First-principles data

SevenNet-0 (machine-learned potential) gives NiWO₄ (nickel tungsten oxide) (P2/c, No. 13) (+2% (001) biaxial strain, out-of-plane dimension fixed) (remark: not the ground state) a lowest Γ-point phonon frequency excluding acoustic modes (imaginary reported as negative) of 87.76 cm-1.